Within r2SCAN, the (100) surface of BeZn2Te3 in Imm2 (10.4 Å film) is found to have an electron affinity of 3.3 eV. A (001)-oriented surface of silver sulfide (Ag2S) in #19 (thickness t = 7.1 Å) was studied in PBEsol, where its electron affinity equals 4.7 eV. As measured, Ag2S (P21/c) has an electron affinity of 3.66 eV. An ultrathin sheet of MoSeTe in #186 (2 monolayers) was studied in LDA (remark: doubtful), where its electron affinity equals 3.7 eV. Within HLE16, neutral titanium on the zirconium site (Ti_Zr) in a sheet of zirconium titanium iodide (ZrTiI4) (simulation box of 36 atoms) is found to have an electron affinity of 5.4 eV. A (110)-oriented surface of chalcopyrite AgInSe2 in #122 (thickness t = 4.3 Å) was studied in WC, where its electron affinity equals 4.1 eV. Within MVS, a (11-20)-oriented surface of rhombohedral SrUO4 (thickness t = 5.8 Å) is found to have an electron affinity of 2.9 eV. A (100)-oriented surface of lead tin sulfide (Pb4SnS5) in #87 (thickness t = 18.6 Å) was studied in r2SCAN (remark: doubtful: the cells may differ in a second way, such as a distortion that only some of them made, so their differences needn't come from the stated change), where its electron affinity equals 3.5 eV. Within r²SCAN+rVV10, a (100)-oriented surface of zinc cadmium telluride (Zn2CdTe3) in #36 (thickness t = 6.6 Å) is found to have an electron affinity of 3.4 eV.